First-principles data

Task: estimate the HSE06-D3(BJ)//r²SCAN+rVV10 result for the etch step *MgF + HF(g) → *MgF-F + H (on 1 O) (HF splitting its H-F bond; once the site has reacted with 1 HF) on uncovered MgO (100) crystal face (in-plane cell area of 1.41 nm²) (remark: not checked against measurements; a lower path may exist; the saddle may be that of another motion).
Answer: ΔE‡ relative to the adsorbed reactants 0.53 eV and transition-state energy minus the sum of the isolated reactant energies -0.62 eV

Task: estimate the RPBE//r²SCAN+rVV10 result for the reaction O-AlMe(OiPr)* + H2O + H2O → O-Al(OH)(OiPr)* + CH4 + H2O (co-reactant's ligand exchange; following O-H* + AlMe2(OiPr) → O-AlMe(OiPr)* + CH4; the grafted Al is bonded to one O and one OH of the surface) on α-cristobalite SiO₂(101) with 4.9 Q3 silanols (single Si-OH) per nm² (surface supercell of 1.63 nm²) (remark: r2SCAN+rVV10 missed its lab check on barriers).
Answer: forward reaction barrier from the adsorbed state 1.17 eV, ΔE‡ measured from the infinitely separated reactants 0.19 eV and reverse barrier from the adsorbed products 1.75 eV

Task: estimate the r²SCAN+rVV10 result for the ligand transfer F* + Al(CH3)3 → CH3* + AlF(CH3)2, which hands CH3 to the added Al atom (originally bonded to 5 F) on α-AlF₃ (01-12) surface with one additional AlF₃ unit on it (cell area 1.92 nm²) (remark: this method missed its lab check on barriers; a higher saddle may lie on the way; much of the barrier may be the way back from a partly reacted state; the barrier may be largely the molecule's release from another site).
Answer: intrinsic barrier from the adsorbed state 1.54 eV, relative energy of the transition state, with the separated reactants as zero -0.42 eV, reverse barrier from the adsorbed products 2.06 eV and overall barrier including desorption (largest rise from any state to a later one) 2.17 eV

Task: estimate the HSE06-D3(BJ)//r²SCAN+rVV10 result for the reaction Ga(CH3)3(g) → Ga(CH3)2* + CH3* (dissociative adsorption) at two bonded surface atoms (bare Si and bare Si) on Si(110) surface with all other surface sites capped by H (surface supercell of 1.25 nm²) (remark: r2SCAN+rVV10 missed its lab check on barriers; the saddle may be that of another motion).
Answer: forward reaction barrier from the adsorbed state 0.01 eV, ΔE‡ measured from the infinitely separated reactants -0.76 eV, reverse barrier height with respect to an intermediate 2.23 eV and overall energy barrier (largest rise from any state to a later one) 0.01 eV

Task: estimate the ωB97M-V//r²SCAN+rVV10 result for the reaction SiH2(g) + Cl* → SiH2Cl* (insertion in a surface bond) at a surface Ge atom next to Si on chlorine-covered silicon (001) 2×1 surface (surface supercell of 2.36 nm²) (remark: not checked against measurements; a higher saddle may lie on the way; a lower path may exist).
Answer: forward reaction barrier from the adsorbed state 1.10 eV and ΔE‡_rev 2.49 eV

Task: estimate the rev-vdW-DF2//r²SCAN+rVV10 result for the reaction H* + H* → H2(g) (recombinative desorption) at neighbouring atoms of two dimers in one row (Ge-H and Ge-H) on H-passivated Ge(001)-(2×1) with −3.0% biaxial in-plane strain (surface supercell of 2.41 nm²) (remark: r2SCAN+rVV10 missed its lab check on barriers).
Answer: energy barrier 1.26 eV and overall energy barrier including desorption (largest rise from any state to a later one) 1.30 eV

Task: estimate the PBE0-D3(BJ) on r²SCAN+rVV10 geometries result for the reaction La-O + H2O → La-OH + H-O of one molecule with one La-O bond in LaAlO₃ in the amorphous state (at one 2.5 Å bond chosen for a low-lying TS, where the attacked La has 6 O neighbors and the leaving O has 1 Al and 3 La, at 91°, 111° and 141° to the bond) (remark: barely checked against measurements; a learned potential made the glass; other bonds change too; probably about 0.2 eV too low, to judge by coupled cluster on molecules; the search is unsure in glasses with a metal; next to no barrier is left with zero-point energy; the attacked bond doesn't fully break).
Answer: activation energy Ea from the lowest-energy pre-reaction state at the bond 0.04 eV

Task: estimate the HSE06-D3(BJ)//r²SCAN+rVV10 result for the reaction N-H* + SiMe3(OMe) → N-SiMe3* + MeOH (SiMe3(OMe) = methoxytrimethylsilane) on amorphous Si3N4 with 4.3 NH2 and 4.3 NH per nm² (1.16 nm² cell) (remark: r2SCAN+rVV10 missed its lab check on barriers; a higher saddle may lie on the way; its edge-sharing tetrahedra may be unusually reactive; one patch of a glass that a learned potential made; the slab has a lower form).
Answer: transition-state energy relative to the adsorbed state 1.33 eV and transition-state level, with the zero of energy at the separated reactants 0.55 eV

Task: estimate the optB88-vdW//r²SCAN+rVV10 result for the reaction MoCl5 → MoCl4* + Cl* on wz-CoO(0001) with 5.7 bridging OH nm⁻², as a model of the native oxide on cobalt (supercell area of 1.40 nm²) (remark: r2SCAN+rVV10 missed its lab check on barriers; a higher saddle may lie on the way; a lower path may exist; includes a rearrangement of the surface; other bonds change too; this method nearly closes the oxide's gap).
Answer: transition-state energy relative to the adsorbed state 0.34 eV

Task: estimate the RPBE//r²SCAN+rVV10 result for the reaction O-H* + Ta(NMe2)5 → O-Ta(NMe2)4* + HNMe2 (first ligand exchange) on amorphous HfO₂ with 6.7 OH groups per square nanometer (surface supercell of 1.19 nm²) (remark: r2SCAN+rVV10 missed its lab check on barriers; a barrierless path may exist; a more strongly bound state lies off this path; one patch of a glass that a learned potential made).
Answer: forward reaction barrier from the adsorbed state 1.13 eV

Q: What does ωB97M-V//r²SCAN+rVV10 give for the reaction NH3(g) → NH2* + H* (dissociative adsorption; NH2 goes to the Ga atom and H to the N atom) at two bonded surface atoms (bare Ga and bare N) on clean GaN(10-10) surface with one substitutional indium atom at the nearest like top-layer site not directly bonded to the reacting site (surface supercell of 1.32 nm²) (remark: r2SCAN+rVV10 missed its lab check on barriers; the adsorbed state is at another site)?
A: The forward reaction barrier from the adsorbed state is 0.99 eV.

Task: estimate the RPBE//r²SCAN+rVV10 result for the ligand transfer O* + CCl4 → O-CCl3* + Cl*, which hands Cl to a top Al atom (originally bonded to 3 O) on clean amorphous Al₂O₃ surface (cell area 1.11 nm²) (remark: not checked against measurements; one patch of a glass that a learned potential made).
Answer: intrinsic barrier from the adsorbed state 0.31 eV, relative energy of the transition state, with the separated reactants as zero 0.62 eV, activation barrier in the reverse direction 1.97 eV and overall barrier (largest rise from any state to a later one) 0.63 eV

Q: What does rev-vdW-DF2//r²SCAN+rVV10 give for the reaction Mo(PhEt)2 → C16H19Mo* + H* (by C-H scission, on the surface's metal atoms; Mo(PhEt)2 = bis(ethylbenzene)molybdenum) at a full inhibitor layer of 3-hexyne (bound by hexyne → C6H9* + ½ H2; 2.8 per nm²), less one molecule per cell, on clean (100)-oriented TiN surface (supercell area of 1.78 nm²) (remark: not checked against measurements; an unconfirmed saddle)?
A: The transition-state energy relative to the adsorbed state is 1.52 eV.

Task: estimate the HSE06-D3(BJ)//r²SCAN+rVV10 result for the reaction MoOCl4 → MoOCl3* + Cl* on amorphous TiO₂ surface bearing 4.1 OH groups per nm² (supercell area of 1.46 nm²) (remark: r2SCAN+rVV10 missed its lab check on barriers; a lower path may exist; one patch of a glass that a learned potential made).
Answer: transition-state energy relative to the adsorbed state 0.53 eV and transition-state level, with the zero of energy at the separated reactants -0.82 eV

Task: estimate the HSE06-D3(BJ)//r²SCAN+rVV10 result for the reaction N-H* + SiCl4 → N-SiCl3* + HCl on a-Si₂N₂O with mixed termination (1.7 NH₂ + 3.4 OH + 3.4 NH per nm²) (supercell area of 1.18 nm²) (remark: r2SCAN+rVV10 missed its lab check on barriers; its edge-sharing tetrahedra may be unusually reactive; one patch of a glass that a learned potential made; the slab has a lower form).
Answer: transition-state energy relative to the adsorbed state 0.51 eV and transition-state level, with the zero of energy at the separated reactants -0.05 eV

Task: estimate the rev-vdW-DF2//r²SCAN+rVV10 result for the reaction GaCl3(g) → GaCl2* + Cl* (dissociative adsorption; GaCl2 goes to the N atom and Cl to the Al atom) at two bonded surface atoms (bare Al and bare N) on clean (10-10)-oriented AlN surface (surface supercell of 1.23 nm²) (remark: r2SCAN+rVV10 missed its lab check on barriers; a higher saddle may lie on the way; the saddle covers only a later part of the step; the saddle may be that of another motion).
Answer: forward reaction barrier from the adsorbed state 0.14 eV, ΔE‡ measured from the infinitely separated reactants -3.50 eV and ΔE‡_rev 0.25 eV

Q: What does RPBE//r²SCAN+rVV10 give for the reaction H* + H* → H2(g) (recombinative desorption) at a threefold atom at the trench's edge and the dimer atom that it bears (Ga-H and As-H) on otherwise pristine GaAs(001)-(2×4)β2 (surface supercell of 2.55 nm²) (remark: r2SCAN+rVV10 missed its lab check on barriers; a higher saddle may lie on the way)?
A: The energy barrier is 1.45 eV and the reverse barrier from the adsorbed products is 1.49 eV.

Q: What does r²SCAN+rVV10 give for the reaction SiMe3(NEt2) → C7H18NSi* + H* (by C-H scission; SiMe3(NEt2) = (diethylamino)trimethylsilane) on bare Cu(111) surface (supercell area of 0.88 nm²) (remark: this method missed its lab check on barriers)?
A: The transition-state energy relative to the adsorbed state is 0.67 eV and the transition-state level, with the zero of energy at the separated reactants is -0.23 eV.